Computed values

Formula & Symmetry & Case & Functional & Result & experiment \\
\hline
Zr3GeO8 & I-42m & - & HSE06 & computed width of the largest electronic gap close to E_F 5.767 eV; computed HOMO-LUMO gap 5.767 eV & - \\
Cs3PtH5 & P4/mbm & Rb substituting for Cs (14-fold site), 1 in 12 & r2SCAN & computed width of the largest electronic gap close to E_F 2.448 eV; computed HOMO-LUMO gap 2.448 eV & - \\
In2CrMnO6 & P1 & - & r2SCAN+rVV10 & computed width of the largest electronic gap close to E_F 0.506 eV; computed HOMO-LUMO gap 0.506 eV & - \\
magnesium telluride & R3m & Te-site As (As_Te) (site 1 of 3), 1 in 21 & HSE06 & computed width of the largest electronic gap close to E_F 2.081 eV; computed HOMO-LUMO gap 0.869 eV; total spin moment per cell 1 Bohr magnetons; highest spin magnetic moment among all atomic sites 0.419 Bohr magnetons & undoped MgTe (phase not stated): band gap = 3.6 eV \\
chalcopyrite CdGeP2 & I-42d & As substituting for Ge, 1 in 8 & optPBE-vdW & computed width of the largest electronic gap close to E_F 0.233 eV; computed HOMO-LUMO gap 0.000 eV & undoped CdGeP2 (I-42d): band gap = 1.8 eV \\
ZrTiGe2O8 & P2 & Al substituting for Ge (site 1 of 2), 1 in 4 & HSE06 & computed width of the largest electronic gap close to E_F 3.930 eV; computed HOMO-LUMO gap 0.000 eV; total spin moment per cell 1 Bohr magnetons; highest spin magnetic moment among all atomic sites 0.160 Bohr magnetons & - \\
BaCuAs & P2_13 & neutral O interstitial defect (O_i), 24-atom cell & PBEsol & computed width of the largest electronic gap close to E_F 0.403 eV; computed HOMO-LUMO gap 0.000 eV & - \\
Cd4Zn2Se5Te & Cm & neutral vacant Cd site (Vac_Cd) (site 4 of 4), 36-atom cell & HSE06 & computed width of the largest electronic gap close to E_F 1.630 eV; computed HOMO-LUMO gap 0.000 eV & - \\